DFT results

Compound & System & Theory & Remark & Magnetic moment within the Si(CH3)3's atomic spheres (at 104.8 fs) [μB] & Magnetic moment within the Si(CH3)3's atomic spheres (at 133.3 fs) [μB] \\
\hline
amorphous SiO$_{2}$ with 2.1 OSiMe3/nm² and 2.1 OH/nm² & recoil ejection of Si(CH3)3 from the surface, kick along the outward normal to the group Si(CH3)3 as a whole, which has 1 Si-O bond to the surface and whose Si lies 2.09 Å below the highest atom, 1.45 nm² cell at 0 K, one trajectory after a recoil of 11.59 eV & r2SCAN molecular dynamics & a learned potential made the glass & 0.00 & 0.19 \\